Calculations on [Ag(H2O)4]⁺(aq) + C5H7O2⁻(aq) ⇌ [Ag(C5H7O2)(H2O)2](aq) + 2 H2O (ligand, in any protonation state: acetylacetonate) with ωB97M-V/SMD//B3LYP-D4 with 12 explicit outer waters (remark: this method missed its lab check; the method's mean absolute error on like measurements is 1.8 log units) yield a log₁₀ K_bind (25 °C) of 2.2 and a standard reaction Gibbs energy at 25 °C of -12.6 kJ/mol.
Calculations on gaseous MnH(CO)4 (name: tetracarbonylhydridomanganese) with binary-encounter-Bethe (BEB) theory on Hartree-Fock orbitals with an ωB97M-V threshold (remark: not checked against measurements; Hartree-Fock's electronic state may differ from DFT's) yield a maximum total electron-impact ionization cross section of 14.1 Å² and an electron energy at the ionization cross section maximum of 98 eV.
Calculations on Zr3Al3C5 (space group P63/mmc) (r2SCAN structure) with LAK + Boltzmann transport with a constant mean free path (remark: the same calculation in r2SCAN missed its lab check; so anisotropic that a polycrystal's value can lie far from the mean; numerically unsure, as it hardly conducts in one direction) yield a Hall carrier concentration nH at 295 K (from the magnitude of the mean RH) of 1.16 ×10²² cm⁻³.
Calculations on the Ir(CO) + F⁺ + 2e⁻ channel in the electron ionization of gas-phase IrF(CO) with ωB97M-V//ωB97X-D3(BJ) (remark: not checked against measurements) yield a minimum energy thermochemically required for the reaction at 0 K of 21.67 eV.
With r2SCAN+rVV10, we obtain for the band of the O-H stretch of weakly hydrogen-bonded OH bonded to Ga (6 modes per cell) on GaN(10-10), with one OH on each top Ga and one H on each top N (1.0 nm² cell) a position of the band's lowest-lying mode in the harmonic approximation of 3707 cm^-1 and a harmonic wave number of the uppermost mode in the band of 3717 cm^-1.
Calculations on SiHI3 adsorbed on the (110) facet of Mo5Si3 with Si as the terminating layer with optB88-vdW//rev-vdW-DF2 (remark: the same calculation in rev-vdW-DF2 missed its lab check on binding energies) yield a harmonic-oscillator adsorption free energy at 10 Pa, 200 °C of 0.42 eV, a harmonic-oscillator adsorption free energy at 10 Pa, 300 °C of 0.69 eV and a harmonic-oscillator adsorption free energy at 10 Pa, 400 °C of 0.96 eV.
Calculations on the gas-phase dissociative ionization e⁻ + WH2F2 → WH2F + F⁺ + 2 e⁻ with PBE0-D3(BJ)//ωB97X-D3(BJ) (remark: not checked against measurements; a ground state's spin is unsure) yield a minimum energy thermochemically required for the reaction at 0 K of 23.11 eV.
With LAK on r2SCAN geometries, we obtain for a Zn atom (bonded to 4 O at 1.92 to 2.11 Å) in amorphous phase of In-Ga-Zn-O with 4:2:3 cation stoichiometry (quenched structure 4, no defects) (remark: such values missed their lab check; a learned potential made the glass) a ⁶⁷Zn quadrupolar coupling constant C_Q of -25.3 MHz.
With ωB97M-V/C-PCM//B3LYP-D4, we obtain for Ge-Ge bond cleavage by F⁻ in the germanium cluster model Ge(GeH3)2F-GeH3 in water (with 3 extra explicit water molecules and 1 M etchant, via an associative route) (remark: this method missed its lab check; ωB97M-V's barriers for Ge and SiGe are far above those from measured etch rates) a maximum Gibbs energy rise from the reactants or any minimum to a later transition state at 25 °C of 115.2 kJ/mol and a log₁₀(k_TST/s⁻¹) per bond (25 °C, [etchant] = 1 M) of -7.4.
With transition-state theory on r2SCAN+rVV10, we obtain for (cyclopentadienyl)tris(dimethylamido)hafnium adsorbed on a full inhibitor layer of hexafluoroacetylacetone (enol) (bound by Hhfac + NH2* → C5HO2F6* + NH3; 1.7 per nm²), less one molecule per cell, on amorphous Si3N4 with 4.3×10¹⁴ cm⁻² NH2 and 4.3×10¹⁴ cm⁻² NH (in-plane cell area 1.16 nm², pressure of the gas 10 Pa) (remark: not checked against measurements; one patch of a glass that a learned potential made; the slab has a lower form; with estimated vibrations) a log₁₀ of the equilibrium fractional surface coverage of the undissociated molecule at 250 °C, reactions excluded of -4.9.
With r2SCAN+rVV10, we obtain for the band of the antisymmetric stretch of H bonded to two Si (one mode per cell) at the reacting site after the step Cl* + H* → HCl(g) (with both atoms from the first of two neighbouring top atoms that aren't dimerised (SiH-Cl and SiH-H); each site atom also has an outer H) on otherwise H-covered Ge(001)-2×1, with its top layer of Si (in-plane cell area of 2.6 nm²) (remark: the product may have lower forms) a harmonic normal-mode frequency of 1618 cm^-1 and a harmonic vibrational frequency upon H-to-D isotopic substitution of 1152 cm^-1.
Calculations on a 2-atom Mo cluster on hydroxylated monoclinic HfO2(-111), with 2.3 terminal OH and 2.3 bridging OH per nm² (adsorption only, no surface reaction) with r2SCAN+rVV10 (remark: this method missed its lab check) yield an energy of the heaped or upright form less the flat-lying form of 1.14 eV.
Calculations on the reaction O-H* + Ru(tmm)(CO)3 → O-Ru(CO)3(tmm·H)* (Ru(tmm)(CO)3 = tricarbonyl(trimethylenemethane)ruthenium) at a full inhibitor layer of acetic acid (bound by AcOH + OH* → C2H3O2* + H2O; 5.4 per nm²), less one molecule per cell, on a-Al2O3 (7.2 OH/nm²) (A = 1.11 nm² per cell) with r2SCAN+rVV10 (remark: not checked against measurements; one patch of a glass that a learned potential made; the reference layer relaxed to a lower form; the slab has a lower form) yield an apparent activation energy relative to the separated reactants of 1.38 eV, a barrier height measured from the adsorbed state of 1.95 eV, an ETS(inhibited) − ETS(uninhibited), each at its best site of 0.91 eV and a reaction energy from the separated reactants to the adsorbed products of 0.85 eV.
Calculations on an O atom (bonded to 2 In and 2 Zn; 3.45 Å from the defect) at an O vacancy (charge 0; the missing O was bonded to 1 In, 1 Ga and 1 Zn; nearest metals In at 1.6 Å, Ga at 1.7 Å, Zn at 1.8 Å, In at 3.7 Å and Zn at 4.0 Å) in a-InGaZnO4 at a low density of 4.75 g/cm³ with DFT (r2SCAN) (remark: such values missed their lab check; a learned potential made the glass) yield a ¹⁷O C_Q of 1.94 MHz and an electric field gradient asymmetry parameter of 0.36.
Calculations on gaseous SSF (name: fluorosulfidosulfur) with ωB97M-V//ωB97X-D3(BJ) (remark: not checked against measurements) yield an adiabatic ionization energy of 9.18 eV.
With ωB97M-V/SMD//B3LYP-D4, we obtain for the aqueous-phase reaction between HOCl and Ge(OH)2(GeH3)2 forming HCl and Ge(OH)2(GeH3)(OGeH3) (in pure water, 1 M undissociated molecules, continuum solvation only) (remark: checked against only a few measurements) a change in Gibbs energy on reaction at 25 °C of -293.3 kJ/mol and an electronic energy difference ΔEel (products minus reactants) of -296.0 kJ/mol.
With binary-encounter-Bethe (BEB) theory on Hartree-Fock orbitals with an ωB97M-V threshold, we obtain for gaseous GaCp (name: (cyclopentadienyl)gallium) (remark: not checked against measurements) a total electron impact ionisation cross-section at 70 eV of 14.1 Å², a total electron impact ionisation cross-section at 100 eV of 13.6 Å², a total electron impact ionisation cross-section at 200 eV of 10.8 Å², a total electron impact ionisation cross-section at 500 eV of 6.46 Å² and a total electron impact ionisation cross-section at 1000 eV of 3.99 Å².
Calculations on an In atom (neighbours O at 2.13, 2.13, 2.16, 2.17 and 2.21 Å; nearest metal Zn at 2.95 Å; 6.56 Å from the defect) at an O vacancy holding one H (charge 0; as H on metal; the missing O was bonded to 1 In and 2 Zn; nearest metals Zn at 1.8 Å, Zn at 2.2 Å, Zn at 2.8 Å, In at 3.0 Å and Zn at 3.3 Å) in amorphous phase of In-Ga-Zn-O with 1:1:2 cation stoichiometry with DFT (r2SCAN) (remark: not checked against measurements; a learned potential made the glass; it may ionize in a larger cell; this method's Ga and In couplings were 30 to 70% too small in two measured radicals; the isotropic part lacks core polarization; this form is never the stable one in HSE06) yield an isotropic hyperfine interaction with the indium-115 nucleus of 153 MHz, a smallest-magnitude eigenvalue of the In-115 hyperfine matrix of 152 MHz, a middle eigenvalue of the In-115 hyperfine matrix (ordered by magnitude) of 153 MHz and an A_max(¹¹⁵In) (hyperfine principal value of largest magnitude) of 155 MHz.
With LAK ΔSCF on r2SCAN geometries, we obtain for a metal with a share of the trapped electrons at an O vacancy holding one H (charge -1; with two electrons trapped on metals) in amorphous ternary oxide containing indium and gallium in a mole ratio of 3 to 1 (remark: not checked against measurements; a learned potential made the glass; without the cell's charged background, about 0.2 eV higher per unit of positive charge; most sites may ionize in a larger cell; some sites include a lasting rearrangement of the glass; most sites are probably less stable than at charge +1) an In 3d binding energy minus its mean value in the defect-free film (averaged over 11 In sites) of -0.49 eV, a lowest shift in In 3d core-electron binding energy (ΔCEBE) among 11 indium sites, measured from the indium mean in the defect-free film of -0.84 eV and an In 3d binding energy minus its mean over In atoms in the defect-free film, highest of 11 sites where the atom in question is In of 0.23 eV.
Calculations on bcc W(110) under a thin melt-quenched WO3 layer (layer of 42 atoms per nm², mean of 2 samples, 114 Å² surface cell) with DFT (r2SCAN) (remark: a learned potential made the layer) yield a d_W-O (mean, added atom–substrate bonds) of 2.10 Å and an avg. W-W bond length (added atom to substrate) of 3.00 Å.
Calculations on an O atom (bonded to 1 In, 1 Ga and 1 Zn; 3.60 Å from the defect) at interstitial H (charge +1; as a hydroxyl; nearest metals Ga at 2.4 Å, Ga at 2.5 Å, Ga at 2.5 Å, Ga at 2.7 Å and In at 3.2 Å) in amorphous In-Ga-Zn oxide (In:Ga:Zn = 1:3:2) with HSE06 on r2SCAN geometries (remark: such values missed their lab check; a learned potential made the glass) yield a ¹⁷O C_Q of -5.65 MHz.
With binary-encounter-Bethe (BEB) theory on Hartree-Fock orbitals with an ωB97M-V threshold, we obtain for gaseous SnHBr (name: bromohydridotin) (remark: not checked against measurements) a rate coefficient for ionization by electron impact (Maxwell–Boltzmann distribution, k_BT_e = 2 eV) of 5e-16 m³/s, a rate coefficient for ionization by electron impact (Maxwell–Boltzmann distribution, k_BT_e = 3 eV) of 3.5e-15 m³/s, a rate coefficient for ionization by electron impact (Maxwell–Boltzmann distribution, k_BT_e = 5 eV) of 1.9e-14 m³/s and a rate coefficient for ionization by electron impact (Maxwell–Boltzmann distribution, k_BT_e = 10 eV) of 8.3e-14 m³/s.
With rev-vdW-DF2, we obtain for the reaction Ir(C2H4)2(acac)* + O* → Ir(CH3C(O)CC(CH3)O)(C2H4)2* + OH* on Ir(111) (acac: acetylacetonate) (remark: the barrier may be too low, as DFT didn't follow the whole path) a TS C···H distance (bond cleavage) of 1.48 Å, a length of the forming H-O bond in the transition state of 1.15 Å, a transition-state imaginary-mode wavenumber with immobile slab atoms, sign dropped of 1084 cm^-1, a total net Bader charge of the adsorbed species in the TS geometry of -0.65 e and a ZPE(TS) − ZPE(reactant state) of -0.17 eV.
Calculations on CHCCHCCH adsorbed on the (100) facet of RuAl with Al as the terminating layer with rev-vdW-DF2 (remark: this method missed its lab check) yield an energy of formation from CH4(g) and H2(g) of 6.62 eV.
Calculations on wurtzite AlN with Gd on 33.3% of the cation sites ((0001) film at -2% biaxial strain, one quasi-random Al32Gd16N48 cell, lowest unconstrained path found for polarization reversal in 48 formula units) with DFT (r2SCAN) (remark: not checked against measurements) yield an activation barrier for ferroelectric switching of 16.6 meV per formula unit.
Calculations on electron-impact ion-pair formation from gas-phase GaH2(NH2) giving GaH(NH2)⁺ and H⁻ with CCSD(T)//ωB97X-D3(BJ) (remark: not checked against measurements) yield a minimum energy thermochemically required for the reaction at 0 K of 9.60 eV.
With ωB97M-V//ωB97X-D3(BJ), we obtain for the gas-phase dissociation InEt⁺ → In⁺ + C2H5 (remark: not checked against measurements) a dissociation energy (T = 0 K) of 0.74 eV.
With hybrid DFT (HSE06), we obtain for a vacancy of Si next to interstitial F in 4H-SiC (space group P63mc) (4H polytype, charge -1, spin 1, on the hexagonal site of Si, about Cs symmetry, nucleus: C with 4 Si at 1.87 to 1.90 Å, 2.89 Å from the atom with the most spin, mean of 2 alike) an A(¹³C) principal value (smallest in magnitude) of 5.84 MHz, an A(¹³C) principal value (second largest in magnitude) of 5.88 MHz, a principal ¹³C hyperfine coupling constant of largest magnitude of 10.3 MHz and a core-polarization contribution to the ¹³C isotropic hyperfine coupling constant of -1.32 MHz.
With B2GP-PLYP-D3(BJ)//ωB97X-D3(BJ), we obtain for the gas-phase dissociation ZnH(OSiMe3) → ZnH + OSiMe3 (remark: not checked against measurements) a ΔE_diss(0 K) of 4.70 eV.
With hybrid DFT (HSE06), we obtain for Mg4Rh7P6 (space group Im-3m) (relaxed using the r2SCAN functional) a ρ₀λ figure of merit in the constant-mean-free-path approximation of 31.4 ×10⁻¹⁶ Ω m².
With DFT (LDA), we obtain for (Lu, Ta) co-doped monoclinic HfO2 (P21/c) with 12.5% Lu and 12.5% Ta on the cation sites (no applied stress, one SQS realization with cell contents Hf24Lu4Ta4O64) a ⟨ε^S⟩, static relative permittivity of 18.2, an ε_min^S (static, smallest principal value) of 14.7, an intermediate principal component of the static permittivity tensor (clamped) of 18.9 and a largest principal static relative permittivity ε^S of 21.0.
With DFT (r2SCAN), we obtain for O interstitial in amorphous In-Ga-O (In:Ga = 1:1) (peroxide configuration when the defect charge is 0, one O coordinated by Ga (1.90 Å) and two In (2.18, 2.53 Å), the other by two In (2.13, 2.43 Å), Fermi energy at the conduction band edge, relative to ½O2) (remark: a learned potential made the glass; not checked against measurements, and a related check on crystals missed; a single hole may be bound too weakly; one site in one model) a defect formation energy, q = -1 of 0.22 eV.